transition-state theory on optB88-vdW//r2SCAN+rVV10 gives the reaction O-H* + Ru(EtCp)2 → O-Ru(EtCp)* + EtCpH (Ru(EtCp)2 = bis(ethylcyclopentadienyl)ruthenium) on SiOCH model surface of methylated a-SiO2 (2.8 Si-CH3/nm², 1.4 OH/nm²) (1.45 nm² supercell, gas pressure 10 Pa) (remark: not checked against measurements; one patch of a glass that a learned potential made; the slab may have a lower form) an Arrhenius activation energy of the gaseous product's desorption step, 250 °C of 1.59 eV and a log10 of the rate coefficient for desorption of the gaseous product in s⁻¹ at 250 °C of 3.9.

transition-state theory on rev-vdW-DF2//r2SCAN+rVV10 gives the reaction [C4H10O3P]* + Mo(cht)(CO)3 → [C4H10O3P]Mo(cht)(CO)2* + CO (Mo(cht)(CO)3 = tricarbonyl(cycloheptatriene)molybdenum) at a full inhibitor layer of butylphosphonic acid (bound by BuPO3H2 + OH* → PC4H10O3* + H2O; 5.4 per nm²), less one molecule per cell, on amorphous Al2O3 surface bearing 7.2 OH groups per nm² (1.11 nm² supercell, gas pressure 10 Pa) (remark: not checked against measurements; one patch of a glass that a learned potential made; the reference layer relaxed to a lower form; the separated products may be too high; the slab has a lower form; with estimated vibrations) an Arrhenius activation energy of the gaseous product's desorption step, 250 °C of 0.40 eV and a log10 of the rate coefficient for desorption of the gaseous product in s⁻¹ at 250 °C of 12.0.

transition-state theory on optB88-vdW//r2SCAN+rVV10 gives the reaction [C6H13S]* + HfCl4 → Cl* + [C6H13S]HfCl3 at a full inhibitor layer of hexanethiol (bound by HexSH + OH* → C6H13S* + H2O; 4.2 per nm²) on amorphous HfO2 surface bearing 6.7 OH groups per nm² (1.19 nm² supercell, gas pressure 10 Pa) (remark: not checked against measurements; in the adsorbed product the ligand only bridges to the surface; one patch of a glass that a learned potential made; other bonds change too; the separated products may be too high; with estimated vibrations) an Arrhenius activation energy of the gaseous product's desorption step, 250 °C of 1.15 eV and a log10 of the rate coefficient for desorption of the gaseous product in s⁻¹ at 250 °C of 9.5.

transition-state theory on optB88-vdW//r2SCAN+rVV10 gives the reaction NH2* + triazole → C2H2N3* + NH3 (triazole = 1,2,4-triazole) on a-Si3N4 with 4.3 NH2/nm² and 4.3 NH/nm² (1.16 nm² supercell, gas pressure 10 Pa) (remark: not checked against measurements; its edge-sharing tetrahedra may be unusually reactive; one patch of a glass that a learned potential made; the slab has a lower form) an Arrhenius activation energy of the gaseous product's desorption step, 250 °C of 0.36 eV and a log10 of the rate coefficient for desorption of the gaseous product in s⁻¹ at 250 °C of 11.3.